Calculated properties

1. Cu2InAlO4 in C2/m: MACE-MPA-0+D3(BJ) (machine-learned potential) enthalpy of formation -1.69 eV per atom
2. WGeSi in Cmcm, (001) surface, 7.0 Å film: r2SCAN N(E) within ~0.2 eV of E_F 0.583 states/eV per atom
3. PdNi in C2/m, monoclinic, V(Pd)⁰ (next to 10 Ni and 2 Pd), 24-atom supercell, Ni-rich conditions: MACE-MPA-0 (machine-learned potential) formation energy E_f 1.63 eV
4. LaYAl2O6 in R32, rhombohedral, V(O)⁰ (6-fold site), 40-atom supercell, elemental reference states: MACE-MPA-0 (machine-learned potential) formation energy E_f 6.27 eV
5. HfSnO4 in Cmmm, orthorhombic, (010)-oriented surface, 13.6 Å thick film: MACE-MPA-0+D3(BJ) (machine-learned potential) specific surface energy 1.34 J/m2
6. NaTl-type LiCd in Fd-3m, (111) surface, 11.6 Å film: PBE ⟨d_NN⟩ 2.839 Å, film thickness t from the outermost nuclear positions 10.35 Å, minimum interatomic distance 2.775 Å
7. Al2O3, (100)-oriented film, around 12 Å in thickness: PBEsol conduction band minimum below the vacuum level 2.75 eV
8. Li5Al4 in P-3m1, trigonal, Fe(Al) (next to 4 Al and 10 Li), 1 out of 16: PBEsol substitution energy E_sub 1.06 eV
9. W2Mo2S5Se3 in Pm, monoclinic: GFN1-xTB (tight binding) volume 18.0 Å³ per atom
10. alpha-quartz SiO2, V(O)⁰, 27-atom supercell, O-rich conditions: PBE+D4 (remark: doubtful: it includes the strain energy of another functional's geometry) formation energy E_f 5.30 eV
11. ZrSiC2 in R3m, (11-20) surface, 9.9 Å film: LDA ionization potential (IP) 3.91 eV
12. TiSi3C4 in P-43m: PBEsol static dielectric constant ε_0 15.5
13. Ta2W2MoN5 in P3m1, trigonal: PBEsol unit-cell parameter a 2.885 Å, cell parameter along the c axis 14.27 Å
14. ordered In0.8Al0.2Sb in R3m, rhombohedral, (11-20)-oriented surface, 4.6 Å thick film: PBEsol specific surface energy 0.40 J/m2
15. CdSnS2 in P4/mmm, tetragonal, (110)-oriented surface, 5.6 Å thick film: PBE+D3(BJ) specific surface energy 0.43 J/m2
16. ordered Zr0.75Ti0.25O2 in I-42m, tetragonal, Ti(i)⁰, 24-atom supercell, elemental reference states: PBE (remark: doubtful: it includes the strain energy of another functional's geometry) formation energy E_f 1.58 eV